Compound; Symmetry; Functional; K_0 [GPa]
trigonal ScZn₂LiS₄; P3m1; r²SCAN+rVV10; 67